Task: estimate the hybrid DFT (HSE06) result for the (001) surface plane of VSiO₃ in C2/c, #15 (7.4 Å thin film) (remark: not the ground state).
Answer: highest spin moment of any atom 2.336 μ_B